DFT results

CsGaH3 (R-3m) by r2SCAN → E_f -0.3 eV per atom
BaMg(O2)2 (I41/amd) by r2SCAN → mean atomic volume 13 Å³/atom